DFT results

We ran r2SCAN on sodium lanthanum cobalt phosphide (NaLaCo₄P₄) in P4/mmm, No. 123 and found that its formation energy is -0.76 eV/atom.
We ran r2SCAN on PbFCl-type zirconium oxysulfide and found that its formation energy is -2.78 eV/atom.